First-principles data

formula & symmetry & case & method & remark & result & measured \\
\hline
Hf3S3Se2Te & P3m1 & neutral Se-on-Te antisite, 36-atom cell & rVV10 & - & DOS within ~0.4 eV of EF 0.173 states/eV per atom & - \\
YbRh6P4 & P3 & - & PBEsol & - & DOS within ~0.4 eV of EF 1.644 states/eV per atom & - \\
Ta5Ru6Ni & Immm & neutral antisite Ni on the Ru sublattice (Ni_Ru) (next to 1 Ni, 5 Ru and 7 Ta), 24 atoms/cell & SOGGA & - & DOS within ~0.4 eV of EF 0.670 states/eV per atom & - \\
MgPt5P & P4/mmm & Pb dopant on a Mg site (Pb_Mg), 1 out of 4 & r2SCAN & - & DOS within ~0.4 eV of EF 0.297 states/eV per atom & - \\
Nb2Pt2S4Te3Se & P1 & - & r²SCAN+D3(BJ) & - & DOS within ~0.4 eV of EF 0.484 states/eV per atom; enthalpy of mixing ΔH_mix from the Cm end members NbPtS2Se2 and NbPtS2Te2 -6.986 meV atom⁻¹ & - \\
L10 CoNi & P4/mmm & - & MS0 & - & DOS within ~0.4 eV of EF 0.693 states/eV per atom; degree of spin polarisation around EF -60.34 %; maximum local spin moment 1.901 μ_B & CoNi (Fm-3m): ordered moment 1.8 μB (for Co, neutron diffraction) \\
Co2Al2Ge & P-3m1 & - & PBEsol & - & DOS within ~0.4 eV of EF 0.610 states/eV per atom & - \\
ordered W0.2Mo0.8Ge2 & Fmmm & - & PBEsol & - & DOS within ~0.4 eV of EF 0.262 states/eV per atom & - \\
Sc4CN & P2/m & neutral C vacancy, 24-atom cell & PBEsol & - & DOS within ~0.4 eV of EF 0.941 states/eV per atom & - \\
Hf6O & R-3 & Zr dopant on a Hf site (Zr_Hf), 1 out of 24 & HSE06 & - & DOS within ~0.4 eV of EF 0.348 states/eV per atom & - \\
Hf4Ir3Zn & I4/mmm & neutral antisite Ir on the Zn sublattice (Ir_Zn), 32 atoms/cell & MGGAC & - & DOS within ~0.4 eV of EF 0.545 states/eV per atom & - \\
SrPdAuGa2 & Cmme & neutral Au-on-Ga antisite (4-fold site), 30-atom cell & OFR2 & - & DOS within ~0.4 eV of EF 0.484 states/eV per atom & - \\
Ag6Zn6Sn & C2/m & Cu substituting for Ag (site 3 of 3), 1 in 12 & HSE12 & - & DOS within ~0.4 eV of EF 0.211 states/eV per atom & - \\
NaPdTl2F6 & I4/mmm & neutral native F interstitial (F_i), 30 atoms/cell & rev-vdW-DF2 & - & DOS within ~0.4 eV of EF 0.294 states/eV per atom & - \\
TaW3S2Se6 & P-6m2 & - & SCAN+rVV10 & - & DOS within ~0.4 eV of EF 0.170 states/eV per atom & - \\
ScAg2Zn & P4mm & neutral antisite Sc on the Zn sublattice (Sc_Zn), 32 atoms/cell & optPBE-vdW & - & DOS within ~0.4 eV of EF 0.681 states/eV per atom & - \\
CaMgCu & Pbcm & neutral native Ca interstitial (Ca_i), 24 atoms/cell & LDA & - & DOS within ~0.4 eV of EF 0.534 states/eV per atom & - \\
ordered MoGe0.5Si1.5 & P4mm & Pb dopant on a Ge site (Pb_Ge), 1 out of 4 & HSE06 & - & DOS within ~0.4 eV of EF 0.072 states/eV per atom & - \\
MgAuZn2 & I4/mmm & Cd dopant on a Zn site (Cd_Zn), 1 out of 16 & TM & doubtful & DOS within ~0.4 eV of EF 0.247 states/eV per atom & - \\
LaNi3Cu2 & P6/mmm & Mn dopant on a Cu site (Mn_Cu), 1 out of 12 & PBEsol & - & DOS within ~0.4 eV of EF 0.699 states/eV per atom; degree of spin polarisation around EF -6.52 %; net magnetic moment of the simulation cell (spin only) 4.333 μ_B; maximum local spin moment 3.139 μ_B & - \\
Zr3TiSb2As2 & P3m1 & - & r²SCAN+SOC & - & DOS within ~0.4 eV of EF 0.369 states/eV per atom & - \\
La5Rh2Ge & Fmmm & Ga dopant on a Ge site (Ga_Ge), 1 out of 4 & r2SCAN & - & DOS within ~0.4 eV of EF 0.878 states/eV per atom & - \\
La3Pt2Si4 & C2/m & neutral La monovacancy (V_La) (site 1 of 2), 27 atoms/cell & AM05 & - & DOS within ~0.4 eV of EF 0.607 states/eV per atom & - \\
Mg5Rh6Cu & Immm & - & WC & - & DOS within ~0.4 eV of EF 0.904 states/eV per atom & - \\